WCl5/graphene (freestanding), coverage 0.77 per nm², intact by r2SCAN+rVV10 -> nearest nonbonded approach of adsorbate Cl to surface C 3.29 Å, largest change in d(W–Cl) from the free to the adsorbed molecule 0.090 Å